First-principles data

the aqueous cleavage of the Si-N bond of Si(OH)3-NHSi(OH)3 (a cluster model of silicon nitride) by water (helped by NH3) (3 further explicit waters, etchant at 1 mol/L, associative path) was studied in ωB97M-V/SMD//B3LYP-D4 (remark: this method missed its lab check), where its ΔG of the product complex vs. separated reactants (25 °C) equals -14.9 kJ/mol.
Within RPBE+D4, C substitution for Si at the Si-terminated CoSi₂(111) ∥ bilayer graphene CSL interface (solute density one per 1.10 nm², 3:7 coincidence cell, 10.9° rotation, graphene strained by 0.1% and 0.1%) (remark: not checked against measurements; an idealized interface, with no sites tried inside the graphene) is found to have an E_seg at the most stable segregation site, relative to a substitutional site in bulk CoSi₂ (negative if bound) of -0.91 eV.
the gas-phase dissociative ionization e⁻ + WHEt5 → WHEt4⁺ (rearranged) + C2H5 + 2 e⁻ was studied in r2SCAN-D4//ωB97X-D3(BJ) (remark: not checked against measurements; a ground state's spin is unsure), where its minimum energy thermochemically required for the reaction at 0 K equals 7.33 eV.
Within r2SCAN+rVV10, one H2O molecule in amorphous Y2Si2O7 (at one cell's bottleneck, in a ring of 4 Y, 3 Si and 7 O atoms, centred 1.3 Å from the nearest atom of the undisturbed glass, closest contact H to O 1.39 Å) (remark: a learned potential made the glass; bonds of the glass change; for the intact gas, which may also react with the glass; one of the path's saddles is unconfirmed, so the barrier may be too low; a lower path may be missing; the top is approximate, as no saddle converged) is found to have a hop distance over the barrier of 1.9 angstrom, a max. net displacement of a matrix atom in the diffusion jump of 1.0 angstrom, an ETS − E(shallower site) for that single hop at coarser settings of 0.07 eV and an energy barrier for that single jump from its lower-energy side at coarser settings of 0.35 eV.
the wet-etch step in which H₃PO₄ in water breaks the Si-O bond of the SiO₂ cluster model SiF₃-OSiH₃ (extra explicit waters: 6, etchant: 1 M, mechanism: associative) was studied in ωB97M-V/C-PCM//B3LYP-D4 (remark: this method missed its lab check), where its maximum Gibbs energy rise from the reactants or any minimum to a later transition state at 25 °C equals 58.5 kJ/mol and its per-bond log10 TST rate (rate in s⁻¹) for 1 M etchant at T = 25 °C equals 2.5.
Within PBEsol on HSE06 geometries, Al_Zn–Li_Zn in InGaZnO₄ (space group P2/m) (Ga and Zn ordered in rows, charge +1, spin 1/2, about C1 symmetry, nucleus: Al with 5 O at 1.80 to 2.09 Å, part of the defect, 4.14 Å from the atom with the most spin) (remark: the isotropic part lacks core polarization) is found to have a ²⁷Al isotropic hyperfine coupling constant of -0.68 MHz and a ²⁷Al anisotropic hyperfine constant b (A∥ = a + 2b) of 0.19 MHz.
Within LAK on r2SCAN geometries, an O atom (bonded to 1 In and 2 Ga; 3.09 Å from the defect) at an O vacancy (charge +2; the missing O was bonded to 1 In, 1 Ga and 1 Zn; nearest metals Zn at 1.7 Å, Ga at 1.9 Å, In at 2.3 Å, Ga at 3.5 Å and Ga at 3.8 Å) in a-InGaZnO (In:Ga:Zn = 2:3:1) (remark: such values missed their lab check; a learned potential made the glass) is found to have a ¹⁷O quadrupole coupling constant (C_Q) of 5.42 MHz.
Within HISS, a dangling bond on an As atom bonded to three Ga, near the HfO₂–GaAs(110) interface (1.2 Å into the GaAs from interface 2, the lower (110) face of GaAs against HfO2, total charge 0, reaction: As• + H2O → As-OH + H) (remark: one path at one site in one model; the released atom ends up bonded, not free; an end point may not be fully relaxed; the end is hardly a minimum; the path dips below its start; not checked against measurements) is found to have a total-energy change from initial to final state of 2.25 eV.
Within r2SCAN+rVV10, the reaction Nb-O + H2S → Nb-SH + H-O of one molecule with one Nb-O bond in vitreous Nb₂O₅ (before reaction, molecule adjacent to a single bond of length 2.01 Å selected for low TS energy, target Nb bound to 5 O, departing O bound to 2 Nb with a bond angle of 151°) (remark: a learned potential made the glass; other bonds change too) is found to have a leaving-group distance d(Nb–O_lg) at the attacked Nb of 2.03 angstrom, a r(Nb_attacked–S_molecule) of 3.11 angstrom, a distance between the attacking molecule's sulfur and the transferring hydrogen of 1.34 angstrom and an interatomic distance between the departing O and the migrating H of 2.58 angstrom.
the CH₃NH₂* → CH₂NH₂* + H* step on a η2-CuAl(001) slab with Al/Cu termination, Miller indices referred to axes b < c < a was studied in RPBE//rev-vdW-DF2 (remark: not checked against measurements), where its surface reaction energy ΔE, each adsorbate in its own cell equals 0.04 eV.
Within r2SCAN on PBEsol geometries, a random distribution of Ru on the Hf sublattice of HfN (space group Fm-3m) (defect-to-lattice-site ratio 12.0:100, corresponding to 24% of the hafnium positions) (remark: not fully relaxed) is found to have an approximate percentage of the projected density of states at EF on Hf atoms of 48 %, an approximate percentage of the projected density of states at EF on N atoms of 14 % and an approximate percentage of the projected density of states at EF on Ru atoms of 38 %.
Hf₀.₅Zr₀.₅O₂ with the monoclinic P21/c structure and dual cation substitution by Y (12.5%) and Mo (6.25%) (stress-free, Hf₁₃Zr₁₃Y₄Mo₂O₆₄ SQS supercell, one configuration) was studied in GGA-PBEsol (remark: not checked against measurements), where its minimum pseudocubic lattice parameter equals 5.139 angstrom, its middle pseudocubic lattice parameter equals 5.217 angstrom and its longest pseudocubic lattice parameter equals 5.292 angstrom.